DFT results

At the Boltzmann equation in r2SCAN+rVV10 level, the lithium tin nitride LiSnN (space group P6₃mc) shows a Wigner coherence term as a fraction of the total lattice thermal conductivity at 300 K (r2SCAN, Boltzmann transport) of 1.88 %, a ratio of κ_L in the most conductive direction to that in the least conductive at 300 K (Boltzmann transport, r²SCAN) of 2.37, a lattice thermal conductivity along the least conductive direction at 300 K (BTE, r2SCAN) of 4.12 W m⁻¹ K⁻¹, an average frequency-normalised phonon linewidth at 300 K (Boltzmann transport, r2SCAN) of 5.35 %, a κ_l,avg (300 K, phonon BTE, r2SCAN) of 7.88 W m⁻¹ K⁻¹ and a mean phonon thermal conductivity κ_ph at 300 K and 20 nm grain size calculated using r2SCAN with van der Waals corrections of 3.06 W m⁻¹ K⁻¹.